Calculated properties

Formula  Symmetry  System  Functional  Ionization potential [eV]
PtSnSe4  No. 12  2D sheet, 2-layer  DFT-LDA  5.57